Calculated properties

- CoNiBe2 (space group Pmc2_1): r2SCAN E_form -0.2 eV per atom
- CdZnSi2As4 (space group I-4): r2SCAN modulus of rigidity (G) 41 GPa, E 103 GPa
- AgBS2 (space group I-42d), carriers: both: PBEsol, with HSE06's band energies hole momentum relaxation time 21 fs, abs(S) at nh = 10¹⁸ cm⁻³ (same model) 600 μV/K, HSE06 valence-band density-of-states mass 3.33 m0, μ_amb 64 cm²/(V s)
- PtBe4Al (space group P-6m2): r2SCAN density ρ 6.50 g cm⁻³, energy relative to the most stable decomposition products 137 meV atom⁻¹, cohesive energy per atom 4.43 eV per atom, DOS at the Fermi level 0.11 per eV per atom
- W5Si9P (space group I4mm), spin-orbit: if heavy: the Boltzmann equation for a metal (on r2SCAN's electron-phonon coupling, with PBEsol's spin-orbit correction) phonon contribution to the electrical resistivity at 300 K 29.85 micro-ohm cm, r2SCAN electron-phonon resistivity at 300 K in the lowest-resistivity direction, including any SOC correction 25.51 micro-ohm cm, r2SCAN electrical resistivity anisotropy ratio (max/min, including any SOC correction) 1.77, electron MFP at 300 K (r²SCAN, incl. SOC correction if any) 18.1 nm, electron transport relaxation time τtr at 300 K (Drude model, r2SCAN, incl. any SOC correction) 21.5 fs, 300 K resistivity of 8-nm-wide square nanowires from r2SCAN, corrected for spin-orbit interaction where applicable 55.6 micro-ohm cm
- Sr3PbS4 (space group Pm-3m): r2SCAN+rVV10 density ρ 4.61 g cm⁻³, energy relative to the most stable decomposition products -2 meV atom⁻¹, cohesive energy per atom 4.70 eV per atom
- NiCuAl3 (space group P-3m1): r2SCAN 300 K resistivity of 8-nm-wide square nanowires from r2SCAN, corrected for spin-orbit interaction where applicable 18.8 micro-ohm cm, electron transport relaxation time τtr at 300 K (Drude model, r2SCAN, incl. any SOC correction) 31.4 fs, phonon-limited electrical resistivity at 77 K from the Ziman formula 0.49 micro-ohm cm, Drude plasma energy at the r2SCAN level, with any correction for the spin-orbit interaction 5.37 eV, phonon-limited TCR at 300 K (r2SCAN, including any SOC correction) 0.405 % per K, r2SCAN electrical resistivity anisotropy ratio (max/min, including any SOC correction) 2.59
- K2PdTeSe (space group Imm2): vdW-DF3-opt2 E_form -0.9 eV per atom
- GaAl3O6 (space group P-1): r2SCAN modulus of rigidity (G) 104 GPa, E 266 GPa
- SnS (space group Ama2): HSE06 calculated VBM–CBM gap 0.7 eV; vs experiment: SnS (orthorhombic, Pnma): band gap = 1.1 eV (approximate)
- MgZn2N2 (space group Ibca): Meep, on r2SCAN with the gap of HSE06 wire-grid extinction ratio (ER) at λ = 193 nm 36.5 dB, WGP transmittance at 193 nm 25 %
- BiCu7O12 (space group Im-3): r2SCAN+U magnetic moment per atom 0.0 μ_B/atom
- LiAg2SbO4 (space group P2/m), temperature: 300, grain: 50: r2SCAN lattice thermal conductivity along the c axis at 300 K (BTE, r2SCAN) 11.14 W/m-K, bulk-normalised phonon thermal conductivity κph/κph,bulk at grain size d = 50 nm and T = 300 K (r2SCAN) 56 %
- WC-type osmium monoboride: r2SCAN, for the best-conducting or the mean polarisation first plasmon energy Ep (best-conducting or mean polarisation) 1.58 eV
- Pd3SnO8 (space group P2_1/c), temperature: 900, bands: hse06, carriers: electrons, doping: 19: AMSET without the carriers' screening of phonons (r2SCAN's bands fitted to HSE06's, with spin-orbit coupling) inverse electron lifetime due to polar phonons in the impurity-free crystal at 900 K 124.5 per ps, Seebeck coefficient calculated with AMSET at 900 K and an electron concentration of 10¹⁹ cm⁻³ -615 μV/K
- ScHfIrPtSb2 (space group R3m): r2SCAN with the gap of HSE06, with independent particles extinction coefficient k of the film at 365 nm 2.58, film RI at 365 nm 3.95